r²SCAN predicts that an extra O atom in amorphous Cu50Ta50 (mean over cells, without zero-point energy) (remark: not checked against measurements; for H in metallic glasses such barriers are mostly above the measured ones; a learned potential made the glass) has a per-atom activation energy of the permeation coefficient with spin-triplet O2 gas as the reference of -2.27 eV.

rev-vdW-DF2 predicts that outward migration of atomic sulfur at the silicon-terminated (111) surface of CoSi2 (S areal density 2.0 nm⁻², from the energetically preferred site 2.58–5.16 Å below the surface to that in the top 2.58 Å) (remark: not checked against measurements; the thin clean slab is slightly more stable with its upper planes slid; metastable, as a structure with a displaced host atom lies over 1 eV lower; the saddle leads to a state with a displaced host atom; not the effective barrier, as the route passes a lower minimum that would trap the atom) has an energy of the saddle point relative to the starting site, without zero-point energy of 0.24 eV.

r²SCAN+rVV10//rev-vdW-DF2 predicts that the loss of one Cl atom from adsorbed SiHCl2 to the Rh(100) surface, leaving SiHCl* and Cl* (remark: the same calculation in rev-vdW-DF2 missed its lab check; further bonds break past the saddle) has a reaction barrier measured from the adsorbed reactant of 0.00 eV.

B3LYP-D4/C-PCM gives the intermediate in the aqueous cleavage of the Ge-O bond of Ge(OH)3-OSiH3 (a cluster model of SiGe's oxide) by OH⁻ (1 further explicit water, etchant at 1 mol/L, associative path; at this point: adduct) a Ge-O bond distance (bond to the leaving group) of 1.932 angstrom.